{"compound": "molybdenum", "space_group": "Im-3m", "system": "N atoms randomly occupying interstitial sites, concentration of 12.0 per 100 host sites", "method": "r2SCAN on PBEsol geometries", "approx. Mo share of PDOS(EF) [%]": 99, "approx. N share of PDOS(EF) [%]": 1}
{"compound": "Ge–Ge bond cleavage in the SiGe cluster model GeH(GeH3)(SiH3)-GeH3 by OH⁻ in aqueous solution", "system": "1 M etchant, +3 explicit H2O, direct reaction, no adduct formed", "method": "ωB97M-V/SMD//B3LYP-D4", "remark": "this method missed its lab check; ωB97M-V's barriers for Ge and SiGe are far above those from measured etch rates", "Δ‡G at 25 °C (greatest increase from the reactants or any preceding local minimum) [kJ/mol]": 115.7, "log10 of the per-bond transition state theory rate in s⁻¹ at 25 °C in 1 M etchant": -7.5, "base-10 logarithm of the second-order rate constant per bond in L/(mol·s) from the Eyring equation at 25 °C and infinite dilution": -7.5}
{"compound": "reaction CO* → C* + O* on Al-terminated θ-CuAl2(001) precovered with 10.9 O per nm²", "system": "simulation cell of 1.46 nm² in the surface plane", "method": "harmonic transition-state theory on r2SCAN+rVV10//rev-vdW-DF2", "remark": "the same calculation in rev-vdW-DF2 missed its lab check on clean surfaces' barriers; the layer has a lower arrangement that the search missed; the saddle has no imaginary mode on a rigid slab; the surface itself rearranges; the layer rearranges into a higher form than its reference, and a lower one may exist; may include a further rebuilding of the surface; any barrier to entering the layer is left out; the saddle is mainly another motion than the bond's breaking", "log10(reaction probability per collision from the gas) at 300 °C, site blocking by the layer ignored": 0.0}
{"compound": "Heusler Pd2ZrAl", "method": "GGA-PBEsol", "remark": "not checked against measurements; the phonons aren't converged; the lattice has imaginary phonons at 295 K in one or more functionals", "ρλ at constant λ [×10⁻¹⁶ Ω m²]": 10.9}
{"compound": "a-GaZnO (Ga:Zn = 5:1)", "system": "O atom (bonded to 3 Ga and 1 Zn; 2.80 Å from the defect) at an O vacancy (charge +2; the missing O was bonded to 1 Ga and 2 Zn; nearest metals Ga at 2.3 Å, Zn at 2.9 Å, Ga at 2.9 Å, Zn at 2.9 Å and Ga at 3.3 Å)", "method": "r2SCAN meta-GGA", "remark": "such values missed their lab check; a learned potential made the glass", "oxygen-17 quadrupolar coupling C_Q [MHz]": 3.50, "quadrupolar asymmetry parameter ηQ": 0.59}
{"compound": "gas-phase reaction Zn(C5Me5)2 → Zn(C5Me5) + C5Me5", "method": "PBE0-D3(BJ)", "remark": "not checked against measurements", "bond dissociation enthalpy at 298 K [kJ/mol]": 219.7, "ΔrS(298 K, 1 bar) [J/(mol K)]": 198}
{"compound": "hydroxylated α-cristobalite SiO2(101) (single silanols, 4.9 OH/nm²)", "system": "Si atom (in Cl2Si; bonded to 2 Cl, and to O of the surface) of the adsorbed product of the step O-Si(nPr)Cl2* + H → O-SiCl2* + C3H8 (earlier: Si(nPr)Cl3 binds at O-H and loses Cl as HCl), adsorption density 0.61 nm⁻²", "method": "r2SCAN on r2SCAN+rVV10 geometries", "remark": "the product may have lower forms", "net Bader charge of the silicon atom in the ground state [e]": 2.27, "atoms-in-molecules (AIM) charge on Si with the core vacancy present and its charge counted [e]": 2.12, "Si local magnetic moment (spin part, ground state) [μB]": 0.30, "spin moment on the silicon atom in the core-hole final state [μB]": 0.29, "adsorbate's uptake of Bader electrons in response to core ionisation (overstates the charge transfer)": 0.31}
{"compound": "(111) face of bare gold", "system": "ordered monolayer of the phosphonic acid C12H27O3P (R-PO(OH)2 → RPO3H* + ½ H2, R = dodecyl)", "method": "optB88-vdW on rev-vdW-DF2 geometries", "remark": "not checked against measurements; without the herringbone reconstruction; a small difference, which magnifies errors", "reaction energy per additional molecule as coverage goes from 3.43 to 3.92 nm⁻² (negative if favourable) [eV]": -1.7, "reaction energy per additional molecule as coverage goes from 3.92 to 4.58 nm⁻² (negative if favourable) [eV]": -2.5}
{"compound": "HfF4 surface with (100) orientation", "system": "reaction Hf* + 4 F* + Zn(C2H5)2(g) → Hf vacancy + HfF3(C2H5)(g) + ZnF(C2H5)(g) at a top Hf atom (originally bonded to 6 F), lateral cell area of 1.52 nm²", "method": "HSE06-D3(BJ)//r2SCAN+rVV10", "remark": "r2SCAN+rVV10 missed its lab check on which materials etch", "overall reaction energy per atom removed [eV]": 4.24}
{"compound": "an extra Sn atom in amorphous Al2O3", "system": "charge +2, mean over cells", "method": "r2SCAN meta-GGA", "remark": "a learned potential made the glass", "Bader charge of Sn at the transition state of migration [e]": 1.38, "total magnetisation at the diffusion saddle point [μB]": 0, "closest-atom distance from Sn in the transition-state configuration for migration [Å]": 2.05, "network deformation energy of the glass in the activated state of the diffusion hop [eV]": 5.92}
{"compound": "saddle point for the gas-phase SiH(CH3)3 + N2H4 → Si(CH3)3(NHNH2) + H2 protonolysis reaction", "system": "on the singlet surface", "method": "ωB97X-D3(BJ)", "distance between the Si and H atoms of the bond being broken [Å]": 1.99, "Mayer bond index of the breaking Si···H bond": 0.47, "distance between the H and N atoms of the bond being broken [Å]": 1.14, "Mayer bond index of the breaking H···N bond": 0.57, "interatomic distance R(Si-N) of the incipient bond [Å]": 1.91, "Si–N Mayer bond order (forming bond)": 0.73}
{"compound": "TiI3 adsorbed at the Al-terminated γ-TiAl(110) surface", "method": "rev-vdW-DF2", "remark": "this method missed its lab check", "binding energy to the surface (negative if bound) [eV]": -3.09, "formation energy relative to Ti(s), HI(g) and H2(g) [eV]": -5.49}
{"compound": "substitutional In at a site 3.6 Å below the Cu(100) surface", "method": "rev-vdW-DF2", "h_In above the clean-surface top atomic plane [Å]": -3.47, "In offset from the lattice site [Å]": 0.09, "closest indium–copper contact distance [Å]": 2.61, "atoms-in-molecules (AIM) charge of indium [e]": 0.37, "maximum host-atom displacement Δr_max [Å]": 0.19}
{"compound": "the gas-phase reaction Al(CH3CH(CH2)CH3)2Br → Al(CH3CH(CH2)CH3)Br + CH3CH(CH2)CH3", "method": "a collision-limit estimate on ωB97M-V//PBE0-D3(BJ) with Lindemann falloff", "remark": "not checked against measurements", "log10(k_max / s⁻¹) at 300 °C in 100 Pa N2, with k_max an upper bound on the rate constant": -9.9}
{"compound": "a-GaZnO (Ga:Zn = 1:1)", "system": "O atom (bonded to 2 Ga and 1 Zn; to 2 Ga and 2 Zn without the defect; 2.82 Å from the defect) at an O vacancy (charge 0; the missing O was bonded to 1 Ga and 3 Zn; nearest metals Zn at 1.5 Å, Ga at 1.7 Å, Zn at 1.8 Å, Zn at 2.5 Å and Ga at 3.3 Å)", "method": "LAK on r2SCAN geometries", "remark": "such values missed their lab check; a learned potential made the glass", "oxygen-17 quadrupolar coupling C_Q [MHz]": 3.29}
{"compound": "reaction Zn(Me-amd)(C2H5)* → Zn(C2H5)* + Me-amd* on Ir(111)", "system": "Me-amd: N,N'-dimethylacetamidinate", "method": "optB88-vdW//rev-vdW-DF2", "remark": "the same calculation in rev-vdW-DF2 missed its lab check; no saddle was found on the path", "activation energy along the proposed path, from the adsorbed reactant [eV]": 0.08, "highest energy on the proposed pathway, relative to the vapour-phase reactant [eV]": -2.96}
{"compound": "gaseous ReO", "system": "name: rhenium monoxide", "method": "B2GP-PLYP-D3(BJ)//ωB97X-D3(BJ)", "remark": "a ground state's spin is unsure; lacks the spin-orbit correction", "sextet–quartet electronic energy gap, E(sextet) − E(quartet) [eV]": 0.18}
{"compound": "gas-phase reaction Ti(OiPr)4 + H2 → TiH(OiPr)3 + iPrOH", "method": "r2SCAN-D4//PBE0-D3(BJ)", "remark": "not checked against measurements; the saddle lies below the separated products", "ΔH^‡ at 298 K for one step, referenced to isolated reactants [kJ/mol]": 133.8}
{"compound": "inward diffusion of H at the Si-terminated MnP-type RhSi(011) surface", "system": "axes b < a < c, 1.3 H atoms/nm², from its most stable site up to 2.15 Å deep to that 2.15 to 4.3 Å deep", "method": "rev-vdW-DF2", "remark": "not checked against measurements", "ZPE-uncorrected overall barrier [eV]": 0.48, "zero-point energy correction to the barrier [eV]": 0.03, "attempt frequency at 300 °C [s⁻¹]": 8.6e+12}
{"compound": "a Si dangling bond (backed by two Si and one O) near the interface of SiO2 on Si0.75Ge0.25(001) strained to Si", "system": "0.7 Å into the Si0.75Ge0.25 from interface 2, total charge 0, reaction: Si-H + HF → Si-F + H2", "method": "HSE06 hybrid DFT", "remark": "one path at one site in one model; an end point may not be fully relaxed; not checked against measurements", "energy of the initial state with respect to a lone neutral passivated site and a free HF molecule [eV]": 0.23, "E(TS) w.r.t. isolated passivated site (q = 0) + gas-phase HF [eV]": 1.58, "energy of the separated products relative to the separated reactants [eV]": -0.88}
{"compound": "Ti(NEt2)4 adsorbed on bare C54-TiSi2(001)", "system": "intact molecule, surface coverage 0.64 nm^-2", "method": "r2SCAN+rVV10", "remark": "the thin slab distorts; the surface is metastable, as it has a lower form", "sum of the net atomic Bader charges over the adsorbate [e]": -0.20, "work function change upon adsorption [eV]": -0.78}
{"compound": "(110) RuAl with 6.0 Cl nm⁻² on its terrace", "system": "etch step *AlCl + *Cl → AlCl2(g) (the Al is an adatom, and takes Cl from the terrace), lateral cell area of 1.00 nm²", "method": "r2SCAN+rVV10", "remark": "not checked against measurements; its electronic state is in doubt; r2SCAN+rVV10's magnetism here may be an artefact", "E_act [eV]": 0.29, "reverse activation energy from the adsorbed products [eV]": 0.10}
{"compound": "gaseous MoCl2Br2", "system": "name: dibromodichloromolybdenum", "method": "ωB97X-D3(BJ)", "net Hirshfeld charge on the Mo atom [e]": 0.55, "Hirshfeld charge on each Cl atom [e]": -0.15, "Hirshfeld charge on each Br atom [e]": -0.12, "Hirshfeld spin population on the Mo atom": 1.54, "spin population (Hirshfeld) of each chlorine atom": 0.11, "spin population (Hirshfeld) of each bromine atom": 0.12}
{"compound": "vapor-phase conversion of SiCl4 and Si2H6 into SiHCl3 and SiH3SiH2Cl by exchange of ligands", "method": "transition-state theory with Eckart tunneling on PW6B95-D3(BJ)//ωB97X-D3(BJ)", "remark": "not checked against measurements", "log10 of the bimolecular rate constant in cm³/(molecule·s) at 100 °C (high-pressure limit)": -37.6, "log10 of the bimolecular rate constant in cm³/(molecule·s) at 200 °C (high-pressure limit)": -32.6, "log10 of the bimolecular rate constant in cm³/(molecule·s) at 300 °C (high-pressure limit)": -29.3, "log10 of the bimolecular rate constant in cm³/(molecule·s) at 400 °C (high-pressure limit)": -27.0}
{"compound": "C-N bond scission in adsorbed CN to give C* + N* on Si/Ti-terminated Ti5Si3(0001)", "method": "harmonic transition-state theory on r2SCAN+rVV10//rev-vdW-DF2", "remark": "the same calculation in rev-vdW-DF2 missed its lab check on barriers; run without spin, with rev-vdW-DF2's change with spin added; the program warned about an electronic state", "log10 of the forward rate constant in s⁻¹ at 200 °C": -3.9, "log10 of the forward rate constant in s⁻¹ at 300 °C": -1.0, "log10 of the forward rate constant in s⁻¹ at 400 °C": 1.2}
{"compound": "amorphous multicomponent oxide with In, Ga and Zn cations in a mole ratio of 1:1:2", "system": "Zn atom (bonded to 4 O; 3.99 Å from the defect) at an O vacancy (charge +2; the missing O was bonded to 1 In, 1 Ga and 2 Zn; nearest metals Zn at 1.8 Å, In at 2.3 Å, Zn at 2.5 Å, Zn at 3.0 Å and Ga at 3.1 Å)", "method": "HSE06 on r2SCAN geometries", "remark": "such values missed their lab check; a learned potential made the glass; includes a lasting rearrangement of the glass", "C_Q(⁶⁷Zn) [MHz]": 19.5}
{"compound": "fcc Ir(111) / 7 atomic planes of Ta-terminated WC-type TaN(0001) / fcc Ir(111) junction", "system": "bottom layer first, near-coincidence cell with 16, 13 and 16 surface unit cells, strain no more than 1.8%, twist angles between neighbouring crystals' close-packed directions θ1 = 14°, θ2 = 14°, leads mutually twinned", "method": "RPBE", "remark": "the same calculation in r2SCAN missed its lab check; an idealized interface", "Wad between the TaN and the upper Ir [J m⁻²]": 5.21}
{"compound": "a-Al2O3 functionalized with OH at 7.2 groups/nm²", "system": "surface Al atom (bonded to 5 O, and to O of the adsorbate; 1.9 Å below the adsorbate-free surface's top heavy atom) beside intact adsorbed MeSO3H, adsorption density 0.90 nm⁻²", "method": "PBEsol ΔSCF on r2SCAN+rVV10 geometries", "remark": "its lab check passed, but had no case like this; one small patch, and a learned potential made the glass; the surface is metastable, as it has a lower form; its calibration, in a metal, may not carry over; at best metastable, as a reacted form is lower", "aluminum 2p3/2 ionisation energy referred to the adsorbate-free surface's vacuum level after calibration against a single measured line [eV]": 79.80}
{"compound": "gaseous iPr-amd", "system": "name: the neutral radical of the N,N'-diisopropylacetamidinato ligand", "method": "B2GP-PLYP-D3(BJ)//ωB97X-D3(BJ)", "remark": "not checked against measurements", "vertical ionization potential [eV]": 8.55, "adiabatic IE with rearrangement upon ionization [eV]": 5.38, "EA (vertical) [eV]": 1.84, "VDE of the anion [eV]": 2.12}
{"compound": "ordered Sc0.125Al0.875N", "space_group": "Cm", "system": "interstitial tantalum atom (Ta_i), ordered phase of the alloy", "method": "HSE06 hybrid DFT", "remark": "a lower state may be missing; spin-orbit coupling matters here, and is left out; less sure for a partly filled d or f shell; the host's gap may be too narrow; this method missed its lab check", "charge-state transition level (0/+1) referenced to the VBM [eV]": 4.06, "charge-state transition level (0/+1) under the CBM [eV]": 1.31, "charge-state transition level (−2/0) referenced to the VBM [eV]": 4.55, "charge-state transition level (−2/0) under the CBM [eV]": 0.83}
{"compound": "bixbyite indium oxide", "system": "calcium replacing indium (Ca_In), ground-state structure at each charge state q", "method": "DD-r2SCAN", "remark": "not checked against measurements", "charge-state -1 relaxation volume, Fermi level pinned to the valence band edge [Å³]": 5.6, "ΔV_rel (q = -1, EF = EC) [Å³]": -0.1, "rate of change of the formation energy with equibiaxial tensile strain in (001), charge -1, Fermi level at the top of the valence band [meV/%]": -64, "rate of change of the formation energy with uniaxial-stress tensile strain along [110], q = -1, Fermi energy at the valence band edge, lowest value over orientations [meV/%]": -26, "formation energy change per unit tensile strain under [110] uniaxial stress, highest value over orientations, q = -1, EF at the valence band maximum [meV/%]": -18}
{"compound": "Ge in place of one Si atom 1.9 Å below the Si-terminated PtSi(011) surface", "system": "axes b < a < c", "method": "rev-vdW-DF2", "remark": "this method missed its lab check on pure metals", "formation energy of substitutional Ge on the Si site (referenced to the elemental solids) [eV]": 0.50, "segregation energy relative to the equivalent site 5.1 Å below the surface (negative if this site is favored) [eV]": 0.02}